Simulation summary

crystal; space group; theory; magnetic moment per atom [μB/atom]
barium zirconium fluoride (BaZrF₆); R3̄, no. 148; r²SCAN; 0.00
NaIO₃; R3c, no. 161; r²SCAN+rVV10; 0.00
barium copper iridium oxide (Ba₂CuIrO₆); I4/m, no. 87; r²SCAN; 0.00
thallium copper iodide (TlCu₂I₃); Cmcm, no. 63; r²SCAN; 0.00